Calculated properties

Formula; Symmetry; Functional; Mean electron effective mass [m_e]
ScGeSe₃; R3̄, No. 148; r²SCAN; 1.02